indium zinc oxide (amorphous, 1 In per 5 Zn), O atom (bonded to 1 In and 2 Zn; to 4 Zn without the defect; 1.76 Å from the defect) at an O vacancy (charge +2; the missing O was bonded to 2 In and 2 Zn; nearest metals In at 2.2 Å, Zn at 2.2 Å, In at 2.4 Å, Zn at 2.5 Å and Zn at 3.2 Å); LAK on r2SCAN geometries (remark: such values missed their lab check; a learned potential made the glass; the structure isn't a minimum in HSE06; the sign means little, as η is near 1); quadrupole coupling C_Q of ¹⁷O: 2.89 MHz
interstitial O defect in the near-interface region of an amorphous Al<sub>2</sub>O<sub>3</sub>/bixbyite In<sub>2</sub>O<sub>3</sub>(001) stack, 0.0 Å into the amorphous Al2O3 from interface 2, bonded to 1 Al + 1 In + 1 O at charge +2, bonded to 4 In at charge -2, Fermi level at the VBM of bixbyite In2O3, against O2 molecules; HISS (remark: one site in one model; not checked against measurements); formation energy (charge +1): -0.26 eV; formation energy (charge 0): 1.15 eV
hexagonal lanthanum oxide, Al-for-La substitution, charge -1, spin 1/2, about Cs symmetry, nucleus: La with 7 O at 2.35 to 2.70 Å, 8.62 Å from the atom with the most spin; PBEsol on HSE06 geometries (remark: the cell is far too small for this state); net spin on the atom (in its Voronoi cell): 0.005 electrons
theta-Al2O3 (space group C2/m), Ga on Al's site next to N on O's site, charge 0, spin 1/2, on the Al site with 4 O at a mean 1.77 Å and the O site with 3 Al at a mean 1.79 Å, about C1 symmetry; DD-PBE0 on HSE06 geometries; net spin on all the Al atoms: 0.00 electrons; net spin on all the Ga atoms: 0.00 electrons; net spin on all the N atoms: 0.87 electrons; net spin on all the O atoms: 0.13 electrons
CH<sub>3</sub>-passivated Si(111) with one CH<sub>3</sub> per outermost Si atom, etch step (*Si)3Si(CH3) + HCl(g) → (*Si)3SiCl + CH4(g) (HCl replacing CH3), lateral cell size: 1.15 nm²; r2SCAN+rVV10 (remark: its k-points omit Γ, so the gap may be too wide); lowest unoccupied level of the slab (after the step, with any gaseous product gone, relative to vacuum): -2.99 eV
slab of Pca2_1 Hf<sub>0.5</sub>Zr<sub>0.5</sub>O<sub>2</sub>(001) in contact on both sides with the (001) surface of short-circuited niobium electrodes, 8 cation planes thick, ordered alloy, bcc Nb strained to fit the film, abrupt single-domain model, polarization counted from cubic fluorite, planes counted from the interface that the polarization points away from; r2SCAN+rVV10 (remark: not checked against measurements); mean cation Bader charge in cation plane 1: 2.44 e; mean cation Bader charge in cation plane 2: 2.67 e; mean cation Bader charge in cation plane 3: 2.67 e; mean cation Bader charge in cation plane 4: 2.67 e; mean cation Bader charge in cation plane 5: 2.67 e; mean cation Bader charge in cation plane 6: 2.67 e
the reactant complex of the gas-phase ligand exchange Ni(CH2CHCH2)Cp + In(CH3)3 → Ni(CH3)Cp + In(CH2CHCH2)(CH3)2, singlet; r2SCAN-D4//ωB97X-D3(BJ) (remark: not checked against measurements); enthalpy at 298 K relative to the separated reactants: -30.6 kJ/mol
gallium nitride, B-for-Ga substitution complexed with a Sn-for-Ga substitution, q = +1; r2SCAN (remark: such values missed their lab check); initial-state N 1s binding-energy shift from the perfect crystal (one atom 1.0 Å from the defect's centre): 1.01 eV; initial-state N 1s binding-energy shift from the perfect crystal (one atom 2.3 Å from the defect's centre, the lower in value of 2 sorts there): 0.56 eV; initial-state N 1s binding-energy shift from the perfect crystal (one atom 2.3 Å from the defect's centre, the higher in value of 2 sorts there): 0.62 eV; initial-state N 1s binding-energy shift from the perfect crystal (mean over 2 atoms 2.6 Å from the defect's centre): 0.73 eV; initial-state N 1s binding-energy shift from the perfect crystal (one atom 3.0 Å from the defect's centre): 0.54 eV; initial-state N 1s binding-energy shift from the perfect crystal (one atom 3.5 Å from the defect's centre): 0.82 eV